First-principles data

- Ca1 O4 Y2 [Cmcm], at 300 K: r2SCAN lattice thermal conductivity κ_L of an individual 100 nm crystallite along the a axis 6.2 W/m-K, grain-interior phonon thermal conductivity parallel to b at 100 nm grain size 3.4 W/m-K, c-axis lattice thermal conductivity of a single 100 nm grain 3.0 W/m-K